Computed values

With GGA-PBEsol, we obtain for BaSrAu2S2H2 (P4mm) a harmonic mean of the directional hole effective masses of 0.721 m0.

Calculations on In3Ga4AlP8 (Pm) with GGA-PBEsol yield a harmonic mean of the directional hole effective masses of 0.206 m0.

Calculations on C4H6N2S2Sn (Pmmn) (at p = 1 GPa) with HSE06+D3 (remark: doubtful) yield a harmonic mean of the directional hole effective masses of 2.937 m0.

Calculations on CaPbMo2O8 (I-4) with GGA-PBEsol yield a harmonic mean of the directional hole effective masses of 1.847 m0, an isotropic shear modulus μ (Hill approximation) of 30.94 GPa, a Young's modulus (Voigt–Reuss–Hill average) of 81.90 GPa, an elastic stiffness constant C11 of 126.6 GPa and an elastic stiffness constant C12 of 65.69 GPa.

Calculations on CBrAs (R3m) ((0001) in-plane biaxial strain of -1%) with rVV10 yield a harmonic mean of the directional hole effective masses of 0.877 m0, an energy difference ΔE with respect to the unstrained lattice of 0.406 meV per atom and an average in-plane normal stress (+ tensile, − compressive) of -0.236 GPa.

Calculations on HfSn2PtS8 (C2/m) with GGA-PBEsol (remark: doubtful) yield a harmonic mean of the directional hole effective masses of 0.926 m0.

Calculations on AgCrP2S6 (silver chromium thiophosphate) (P2/c) (uniaxial [001] strain of +1.2%) with rev-vdW-DF2 (remark: not the ground state; doubtful) yield a harmonic mean of the directional hole effective masses of 1.174 m0.

With rev-vdW-DF2, we obtain for YGaO3 (P4mm) (keeping the BiGaO3 lattice) (remark: doubtful) a harmonic mean of the directional hole effective masses of 1.046 m0.

Calculations on Zr3PtS8 (P-3m1) with vdW-DF-cx yield a harmonic mean of the directional hole effective masses of 1.191 m0.

With GGA-PBEsol, we obtain for Sr2TeSeV4O16 (C2/m) (remark: doubtful) a harmonic mean of the directional hole effective masses of 2.928 m0.

Calculations on orthorhombic lead monoxide (at p = 4 GPa) with GLLB-SC (remark: doubtful) yield a harmonic mean of the directional hole effective masses of 1.507 m0.

With DFT-LDA, we obtain for C4H11NO2 (P21/c) (at p = 4.5 GPa) a harmonic mean of the directional hole effective masses of 1.495 m0.

Calculations on GeH2Br2 (dibromogermane) (C2/m) (keeping the GeH2Cl2 lattice) with MS2 (remark: doubtful) yield a harmonic mean of the directional hole effective masses of 1.551 m0.

Calculations on GaI2 (Cm) with mTASK yield a harmonic mean of the directional hole effective masses of 1.117 m0.

Calculations on LuHf2NbO8 (I-4m2) with r2SCAN meta-GGA yield a harmonic mean of the directional hole effective masses of 3.827 m0.

Calculations on Ca2ZrSnS6 (P21/c) with r2SCAN meta-GGA yield a harmonic mean of the directional hole effective masses of 0.626 m0.